Calculated properties

Crystal, Symmetry, System, Functional, Result
CdLi2Mn3O8, "R-3m, rhombohedral", under biaxial strain of -3% in the (11-20) plane, GGA-PBE, volume 11 A^3/atom
HfO8Sn3, "P-4m2, tetragonal", with the lattice vectors of HfZr3O8, GGA-PBE, calculated energy gap 1.5 eV
"chromium(II,III) fluoride (Cr2F5)", "C2/c, monoclinic", -, HSE, net spin moment 1.0 μ_B/atom
Ba2BiMn2Sb3, "Immm, orthorhombic", under biaxial strain of +1.5% in the (001) plane, GGA-PBE, volume 32 A^3/atom